Simulation summary

formula, case, method, remark, result
interstitial hydrogen in low-density amorphous InGaZnO4 (5.24 g/cm³), 168-atom sample no. 1, DD-PBE0 + transition-state theory with r²SCAN prefactors, "a learned potential made the glass; the activation energy is too high, to judge by measurements", log10 diffusion coefficient (cm²/s) of the defect with charge +1 at T = 100 °C -16.1; log10 diffusion coefficient (cm²/s) of the defect with charge +1 at T = 200 °C -12.9; log10 diffusion coefficient (cm²/s) of the defect with charge +1 at T = 300 °C -10.8; log10 diffusion coefficient (cm²/s) of the defect with charge +1 at T = 400 °C -9.4
hydrogen interstitial (H_i) in a-In-Al-Zn-O with In:Al:Zn = 3:1:2, mean over samples, DD-PBE0 + transition-state theory with r²SCAN prefactors, "a learned potential made the glass; the activation energy is too high, to judge by measurements on In-Ga-Zn oxides", "log₁₀(D / cm² s⁻¹) at 100 °C for EF = E_CBM, including trapping at q = -1 -18.6; log₁₀(D / cm² s⁻¹) at 200 °C for EF = E_CBM, including trapping at q = -1 -15.0; log₁₀(D / cm² s⁻¹) at 300 °C for EF = E_CBM, including trapping at q = -1 -12.6; log₁₀(D / cm² s⁻¹) at 400 °C for EF = E_CBM, including trapping at q = -1 -11.0"